First-principles data

Q: What does DFT-PBEsol give for titanium tin carbide MAX phase (P6_3/mmc, #194)?
A: The phonon-limited basal-plane resistivity at 300 K is 10.91 μΩ·cm, the ρc (phonon-limited, 300 K) is 24.76 μΩ·cm, the EPC constant λ is 0.247 and the 300 K electron mean free path is 10.57 nm.

Task: estimate the DFT-PBE result for zinc-blende SiGe (F-43m) (-2.4% biaxial strain in the (001) plane).
Answer: ΔE vs. the undeformed cell 12.04 meV per atom and average in-plane stress (tensile positive) -3.744 GPa